r2SCAN meta-GGA predicts that rhombohedral YPd₄Cu₂Al (space group No. 166) has a formation energy per atom of -0.6 eV atom⁻¹. r2SCAN meta-GGA predicts that orthorhombic SrIrIn₂ (space group No. 63) has a reflectivity R(λ = 589 nm) of 50.53 %, a refractive index at a wavelength of 589 nm of 2.294, an imaginary refractive index (589 nm) of 2.774, a refractive index at a wavelength of 193 nm of 1.331 and an imaginary refractive index (193 nm) of 1.764. PET-OMAD-S (machine-learned potential) gives trigonal Zr₃TaSn₂ (space group No. 164) an average volume per atom of 21 Å³/atom. r2SCAN meta-GGA predicts that monoclinic Ni₄SiGe₃ (space group No. 6) (+3% (010) biaxial strain) has an average volume per atom of 13 Å³/atom. r2SCAN meta-GGA predicts that monoclinic Al₂B₆P₂Sb₅As (space group No. 8) has a lattice parameter a of 12.20 angstrom, a b-axis lattice constant of 7.316 angstrom, a cell parameter along the c axis of 8.961 angstrom, a calculated density of 4.896 g/cm^3, an average nearest-neighbor distance ⟨dNN⟩ of 2.165 angstrom and a β (conventional cell) of 132.9 deg. PET-OMat-S (machine-learned potential) predicts that orthorhombic Ta₂CoB₂ (space group No. 71) has an average volume per atom of 11 Å³/atom. HSEsol predicts that triclinic C₄H₄TlI₃N₂ (space group No. 2) has a calculated energy gap of 2.8 eV. HSE06 hybrid DFT gives rhombohedral Al₂PAs (space group No. 160) (-0.8% (101̄0) biaxial strain) an average volume per atom of 21 Å³/atom.